First-principles data

orthorhombic barium strontium tin silicide (Ba₃SrSn₃Si) (space group Amm2) by DFT-r2SCAN => formation energy per atom -0.73 eV/atom
Na2Ca5I12 (space group C2/m) by DFT-r2SCAN => formation energy per atom -1.77 eV/atom